With HSE06, we obtain for Ge_Ga× (5-fold site) in Ga₃Zn₄Ba₂Ge [C222, No. 21] (30-atom cell, from the pure elements) (remark: doubtful: it includes the strain energy of another functional's geometry) an E_f of -0.39 eV.